Simulation summary

Q: What does HSE06-D3(BJ) on r²SCAN+rVV10 geometries give for a bilayer of GaSe-type GaInTe2 (Te-In-Ga-Te from the bottom) on GaSe-type GaInTe2 (Te-Ga-In-Te from the bottom) midway between AbbA BaaB and AbbA CbbC stacking (sites lettered from the bottom, anions in capitals) (remark: not checked against measurements; sensitive to the layer spacing, which this method didn't relax)?
A: The energy relative to AbbA BaaB stacking is 29.74 meV per unit cell.